Computed values

bare Cu(111), reaction HfCp2Me2 → HfC11H13* + CH3* (HfCp2Me2 = bis(cyclopentadienyl)dimethylhafnium) at a full inhibitor layer of butanethiol (bound by BuSH → C4H9S* + ½ H2; 6.1 per nm²), less one molecule per cell,, 1.48 nm² cell, gas at 10 Pa by transition-state theory on rev-vdW-DF2//r2SCAN+rVV10 (remark: not checked against measurements; a surface atom is drawn up, over an unknown barrier; from a constrained structure, not a true saddle; the inhibitors move aside, over an unknown barrier; with estimated vibrations) → common logarithm of the forward reaction rate coefficient (per second, from the adsorbed state) at 250 °C -40.5
bare molybdenum(110), reaction [C4H7O]* + MoF6 → F* + [C4H7O]MoF5* at a full inhibitor layer of butanal (bound by butanal → C4H7O* + ½ H2; 5.9 per nm²), surface cell area 1.54 nm², p = 10 Pa by transition-state theory on rev-vdW-DF2//r2SCAN+rVV10 (remark: not checked against measurements; each molecule is taken to wait as the bound ion; from a constrained structure, not a true saddle; other bonds change too; the adsorbed precursor is ionized, so this holds only at about one per cell; the top may be a constrained point on the way into the layer; with estimated vibrations) → common logarithm of the forward reaction rate coefficient (per second, from the adsorbed state) at 400 °C -1.2
bare W(110), reaction [C4H9S]* + Si(OH)(OtBu)3 → OH* + [C4H9S]Si(OtBu)3 (Si(OH)(OtBu)3 = tris(tert-butoxy)(hydroxy)silane) at a full inhibitor layer of butanethiol (bound by BuSH → C4H9S* + ½ H2; 6.1 per nm²), 1.48 nm² cell, gas at 10 Pa by transition-state theory on optB88-vdW//r2SCAN+rVV10 (remark: not checked against measurements; a surface atom is drawn up, over an unknown barrier; an inhibitor lifts off the surface, over an unknown barrier; from a constrained structure, not a true saddle; with estimated vibrations) → common logarithm of the forward reaction rate coefficient (per second, from the adsorbed state) at 250 °C -101.3
bare TaN(100) (cubic, distorted), reaction Ru(EtCp)2 → C14H17Ru* + H* (by C-H scission, with the H going to the surface's N; Ru(EtCp)2 = bis(ethylcyclopentadienyl)ruthenium), surface cell area 1.54 nm², p = 10 Pa by transition-state theory on optB88-vdW//r2SCAN+rVV10 (remark: r2SCAN+rVV10 missed its lab check on sticking probabilities; a structure isn't fully relaxed; its electronic state is in doubt; the ideal slab's distortion is peculiar to this cell; with estimated vibrations) → common logarithm of the forward reaction rate coefficient (per second, from the adsorbed state) at 250 °C -0.2
non-crystalline SiO$_2$ with 4.1 surface OH groups per square nanometer, reaction Ru(tmm)(CO)3 → Ru(tmm)(CO)2* + CO (Ru(tmm)(CO)3 = tricarbonyl(trimethylenemethane)ruthenium) at a full inhibitor layer of (dimethylamino)dimethyl(octyl)silane (bound by SiMe2(nOct)(NMe2) + H* → SiC10H23* + C2H7N; 2.8 per nm²), surface cell area 1.45 nm², p = 10 Pa by transition-state theory on HSE06-D3(BJ)//r2SCAN+rVV10 (remark: not checked against measurements; from a constrained structure, not a true saddle; one patch of a glass that a learned potential made; the slab has a lower form; with estimated vibrations) → common logarithm of the forward reaction rate coefficient (per second, from the adsorbed state) at 250 °C -29.6
H/Ru(0001) (θ = 1 ML, fcc hollows), reaction Hf(NMe2)4 → Hf(NMe2)3* + NMe2* (Hf(NMe2)4 = tetrakis(dimethylamido)hafnium), surface cell area 1.01 nm², p = 10 Pa by transition-state theory on rev-vdW-DF2//r2SCAN+rVV10 (remark: this method missed its lab check on sticking probabilities; another reaction may be faster; from a constrained structure, not a true saddle; with estimated vibrations) → common logarithm of the forward reaction rate coefficient (per second, from the adsorbed state) at 250 °C 7.1
non-crystalline HfO$_2$ with 6.7 surface OH groups per square nanometer, reaction Ge2H6 → GeH3* + GeH3*, surface cell area 1.19 nm², p = 10 Pa by transition-state theory on optB88-vdW//r2SCAN+rVV10 (remark: r2SCAN+rVV10 missed its lab check on sticking probabilities; a lower path may exist; one patch of a glass that a learned potential made; with estimated vibrations) → common logarithm of the forward reaction rate coefficient (per second, from the adsorbed state) at 250 °C 1.3
β-Si$_3$N$_4$(0001) slab with surface densities of 6.0 nm⁻² for Cl and 6.0 nm⁻² for NH, reaction N-H* + HfCl4 → N-HfCl3* + HCl, surface cell area 1.50 nm², p = 10 Pa by transition-state theory on optB88-vdW//r2SCAN+rVV10 (remark: r2SCAN+rVV10 missed its lab check on sticking probabilities; a lower path may exist; with estimated vibrations) → common logarithm of the forward reaction rate coefficient (per second, from the adsorbed state) at 250 °C -22.5
clean TiN(100), reaction RuCpEt(CO)2 → Ru(C5H5)Et(CO)* + CO* (RuCpEt(CO)2 = dicarbonyl(cyclopentadienyl)(ethyl)ruthenium) at a full inhibitor layer of bis(dimethylamino)dimethylsilane (bound by SiMe2(NMe2)2 → SiC4H12N* + C2H6N*; 1.1 per nm²), surface cell area 1.78 nm², p = 10 Pa by transition-state theory on rev-vdW-DF2//r2SCAN+rVV10 (remark: not checked against measurements; from a constrained structure, not a true saddle; its electronic state is in doubt; with estimated vibrations) → common logarithm of the forward reaction rate coefficient (per second, from the adsorbed state) at 250 °C -1.4
a-Si$_2$N$_2$O with NH$_2$, OH and NH surface densities of 1.7, 3.4 and 3.4 nm⁻², reaction O-H* + Ru(PhEt)(Et-chd) → O-Ru(Et-chd)(PhEt·H)* (Ru(PhEt)(Et-chd) = (1-ethyl-1,4-cyclohexadiene)(ethylbenzene)ruthenium), surface cell area 1.18 nm², p = 10 Pa by transition-state theory on optB88-vdW//r2SCAN+rVV10 (remark: r2SCAN+rVV10 missed its lab check on sticking probabilities; a higher saddle may lie on the way; a lower path may exist; an unconfirmed saddle; crowded by its periodic images; from a constrained structure, not a true saddle; its edge-sharing tetrahedra may be unusually reactive; one patch of a glass that a learned potential made; the slab has a lower form; with estimated vibrations) → common logarithm of the forward reaction rate coefficient (per second, from the adsorbed state) at 250 °C -1.7
bare NiSi(010) surface, indexed in Pnma with b as the shortest axis, reaction Ru(EtCp)2 → Ru(EtCp)* + EtCp* (Ru(EtCp)2 = bis(ethylcyclopentadienyl)ruthenium) at a full inhibitor layer of butanethiol (bound by BuSH → C4H9S* + H*; 4.4 per nm²), surface cell area 1.13 nm², p = 10 Pa by transition-state theory on optB88-vdW//r2SCAN+rVV10 (remark: not checked against measurements; a structure isn't fully relaxed; a surface atom is drawn up, over an unknown barrier; from a constrained structure, not a true saddle; other bonds change too; the inhibitors move aside, over an unknown barrier; the slab has a lower form; with estimated vibrations) → common logarithm of the forward reaction rate coefficient (per second, from the adsorbed state) at 250 °C -46.9
hydroxylated wz-ZnO(0001) slab with a bridging OH surface density of 5.6 nm⁻², reaction [C6H5N]H* + Ru(EtCp)2 → [C6H5N]Ru(EtCp)* + EtCpH (Ru(EtCp)2 = bis(ethylcyclopentadienyl)ruthenium) at a full inhibitor layer of aniline (bound by aniline + OH* → C6H6N* + H2O; 4.9 per nm²), less one molecule per cell,, surface cell area 1.44 nm², p = 10 Pa by transition-state theory on HSE06-D3(BJ)//r2SCAN+rVV10 (remark: not checked against measurements; from a constrained structure, not a true saddle; the polar slab has an unscreened field; with estimated vibrations) → common logarithm of the forward reaction rate coefficient (per second, from the adsorbed state) at 250 °C -53.8
bare rhodium(111), reaction MoO2Cl2 → MoOCl2* + O* at a full inhibitor layer of aniline (bound by aniline → C6H6N* + ½ H2; 3.0 per nm²), surface cell area 0.99 nm², p = 10 Pa by transition-state theory on optB88-vdW//r2SCAN+rVV10 (remark: not checked against measurements; an unconfirmed saddle; its electronic state is in doubt; r2SCAN+rVV10's magnetism here may be an artefact; with estimated vibrations) → common logarithm of the forward reaction rate coefficient (per second, from the adsorbed state) at 400 °C 2.7
non-crystalline Al$_2$O$_3$ with 7.2 surface OH groups per square nanometer, reaction O-[C8H11O2Si]* + MoO2Cl2 → O-MoOCl2(O[C8H11O2Si])* at a full inhibitor layer of trimethoxy(phenyl)silane (bound by SiPh(OMe)3 + H* → SiC8H11O2* + CH4O; 1.8 per nm²), surface cell area 1.11 nm², p = 10 Pa by transition-state theory on ωB97M-V//r2SCAN+rVV10 (remark: not checked against measurements; a higher saddle may lie on the way; an unconfirmed saddle; one patch of a glass that a learned potential made; the slab has a lower form; with estimated vibrations) → common logarithm of the forward reaction rate coefficient (per second, from the adsorbed state) at 400 °C 10.5
O-Ru(cymene)(chd·H)*-decorated amorphous Ta$_2$O$_5$ (4.7 OH per nm²), made by O-H* + Ru(cymene)(chd) → O-Ru(cymene)(chd·H)*, reaction Ru(cymene)(chd·H)* + H2 → Ru(chd·H)(H2)* + cymene (with the co-reactant's H-H bond parted), surface cell area 1.27 nm², p = 10 Pa by transition-state theory on optB88-vdW//r2SCAN+rVV10 (remark: not checked against measurements; a lower path may exist; an approximate top, which may be no true saddle; an unconfirmed saddle; one patch of a glass that a learned potential made; the slab has a lower form; with estimated vibrations) → common logarithm of the forward reaction rate coefficient (per second, from the adsorbed state) at 250 °C 1.3
amorphous TiO2 with 4.1 OH per nm², carrying the product of O-H* + Ru(cymene)(chd) → O-Ru(cymene)(chd·H)*, reaction Ru(cymene)(chd·H)* + H2 → RuH(cymene)(chd·H)* + H* (with that H on an atom that held the fragment, and then RuC16H24 leaves to the gas), 1.46 nm² cell, gas at 10 Pa by transition-state theory on HSE06-D3(BJ)//r2SCAN+rVV10 (remark: not checked against measurements; a lower path may exist; one patch of a glass that a learned potential made) → common logarithm of the forward reaction rate coefficient (per second, from the adsorbed state) at 250 °C 0.5
Cu$_2$O(100) with 5.6 bridging OH per 100 Å² (model for the native oxide on copper), reaction O-H* + MoO2(acac)2 → O-MoO(OH)(acac)2* (MoO2(acac)2 = bis(acetylacetonato)dioxomolybdenum), surface cell area 1.43 nm², p = 10 Pa by transition-state theory on rev-vdW-DF2//r2SCAN+rVV10 (remark: this method missed its lab check on sticking probabilities; a higher saddle may lie on the way; an unconfirmed saddle; crowded by its periodic images; from a constrained structure, not a true saddle; with estimated vibrations) → common logarithm of the forward reaction rate coefficient (per second, from the adsorbed state) at 250 °C 3.2
hydrogen-passivated Si$_{0.5}$Ge$_{0.5}$(100)-(2×1) surface with a single H on every dimer atom, reaction Si3H8 → SiH(SiH3)2* + H* (opening one of the surface's Si-Ge bonds), surface cell area 1.22 nm², p = 10 Pa by transition-state theory on rev-vdW-DF2//r2SCAN+rVV10 (remark: this method missed its lab check on sticking probabilities; one random arrangement of the alloy; with estimated vibrations) → common logarithm of the forward reaction rate coefficient (per second, from the adsorbed state) at 250 °C -4.6
Ge(100)-(2×1), with one H on each dimer atom, reaction Ge-H* + SiCl4 → Ge-SiCl3* + HCl, 1.28 nm² cell, gas at 10 Pa by transition-state theory on rev-vdW-DF2//r2SCAN+rVV10 (remark: this method missed its lab check on sticking probabilities; with estimated vibrations) → common logarithm of the forward reaction rate coefficient (per second, from the adsorbed state) at 250 °C -2.7
uncovered WC(0001) terminated by W, reaction Hf(NMe2)4 → Hf(NMe2)3* + NMe2* (Hf(NMe2)4 = tetrakis(dimethylamido)hafnium) at a full inhibitor layer of aniline (bound by aniline → C6H6N* + ½ H2; 3.4 per nm²), surface cell area 0.88 nm², p = 10 Pa by transition-state theory on rev-vdW-DF2//r2SCAN+rVV10 (remark: not checked against measurements; crowded by its periodic images; from a constrained structure, not a true saddle; the layer has a lower form; with estimated vibrations) → common logarithm of the forward reaction rate coefficient (per second, from the adsorbed state) at 250 °C -54.3
amorphous MoO$_3$ with 4.1 × 10¹⁴ OH/cm² (model of Mo native oxide), reaction [C2H3O2]* + MoO2Cl2 → Cl* + [C2H3O2]MoO2Cl* at a full inhibitor layer of acetic acid (bound by AcOH + OH* → C2H3O2* + H2O; 4.1 per nm²), less one molecule per cell,, surface cell area 1.46 nm², p = 10 Pa by transition-state theory on HSE06-D3(BJ)//r2SCAN+rVV10 (remark: not checked against measurements; a structure isn't fully relaxed; from a constrained structure, not a true saddle; one patch of a glass that a learned potential made; the reference layer relaxed to a lower form; with estimated vibrations) → common logarithm of the forward reaction rate coefficient (per second, from the adsorbed state) at 400 °C 10.3
OH-covered wurtzite CoO(0001) (5.7 bridging OH/nm²) as a model for the native oxide on Co, reaction MoO2Cl2 → MoO2Cl* + Cl* at a full inhibitor layer of butylphosphonic acid (bound by BuPO3H2 → PC4H10O3* + H*; 2.8 per nm²), surface cell area 1.40 nm², p = 10 Pa by transition-state theory on optB88-vdW//r2SCAN+rVV10 (remark: not checked against measurements; this method nearly closes the oxide's gap; with estimated vibrations) → common logarithm of the forward reaction rate coefficient (per second, from the adsorbed state) at 400 °C 4.6
Co(0001), with a full layer of H in fcc hollows, reaction Ru(EtCp)2 → Ru(EtCp)* + EtCp* (Ru(EtCp)2 = bis(ethylcyclopentadienyl)ruthenium), 0.84 nm² cell, gas at 10 Pa by transition-state theory on optB88-vdW//r2SCAN+rVV10 (remark: r2SCAN+rVV10 missed its lab check on sticking probabilities; a higher saddle may lie on the way; an unconfirmed saddle; another reaction may be faster; crowded by its periodic images; with estimated vibrations) → common logarithm of the forward reaction rate coefficient (per second, from the adsorbed state) at 250 °C -8.0
2×1-reconstructed Si(100) with both atoms of each dimer terminated by one Cl apiece, reaction RuCp2 → Ru(C5H5)* + C5H5* (opening one of the surface's Si-Si bonds; RuCp2 = bis(cyclopentadienyl)ruthenium), surface cell area 1.18 nm², p = 10 Pa by transition-state theory on optB88-vdW//r2SCAN+rVV10 (remark: r2SCAN+rVV10 missed its lab check on sticking probabilities; with estimated vibrations) → common logarithm of the forward reaction rate coefficient (per second, from the adsorbed state) at 250 °C -21.7